First-principles data

a-InGaZnO₄ (low density, 5.24 g/cc), In atom (neighbours O at 2.07, 2.08, 2.16 and 2.18 Å; nearest metal In at 3.15 Å; 1.9 Å from the defect) at an O vacancy (charge +1; the missing O was bonded to 2 In and 1 Ga; nearest metals In at 1.9 Å, In at 2.0 Å, Ga at 2.1 Å, Ga at 2.9 Å and In at 3.5 Å) by r2SCAN (remark: a learned potential made the glass; this form is never the stable one in HSE06) => s-projected atomic spin population (PAW sphere) 0.034 electrons, p-orbital spin population in the atom's PAW sphere 0.044 electrons, l = 2 spin population in the atom's PAW augmentation sphere 0.016 electrons